The P(Si)-H(i) associate in 4H-SiC (4H polytype, charge +1, spin 1/2, on the hexagonal site of Si, about C3v symmetry, nucleus: C with 4 Si at 1.86 to 1.89 Å, 4.36 Å from the atom with the most spin, mean of 3 alike) was studied in r2SCAN on HSE06 geometries (remark: this charge is never the stable one; in a test radical the isotropic part was over 25% off the all-electron value), where its isotropic ¹³C hyperfine coupling a equals 17.6 MHz and its axial ¹³C hyperfine coupling b (A∥ = a + 2b) equals 2.22 MHz.
Within DD-PBE0 on HSE06 geometries, the Va(C)-Va(C) associate in diamond (C) (charge 0, spin 1, about C2 symmetry, nucleus: C with 4 C at 1.54 to 1.57 Å, 3.86 Å from the atom with the most spin, mean of 2 alike) (remark: the ground state is unsure; may be spin-contaminated) is found to have an isotropic ¹³C hyperfine coupling a of 11.2 MHz, an axial ¹³C hyperfine coupling b (A∥ = a + 2b) of 1.74 MHz and a net spin on the atom (in its Voronoi cell) of 0.026 electrons.